Simulation summary

r2SCAN run on orthorhombic Ga1 In1 O4 Zn1 in No. 74 finished: energy of formation = -1.85 eV per atom
r2SCAN run on triclinic Cd7 S8 Se8 Sn1 Zn8 in No. 1 finished: energy of formation = -0.74 eV per atom
r2SCAN run on URh2Sn in Pnma finished: energy of formation = -0.67 eV per atom
r2SCAN run on orthorhombic Ni1 Si1 Sr2 in No. 63 finished: energy of formation = -0.26 eV per atom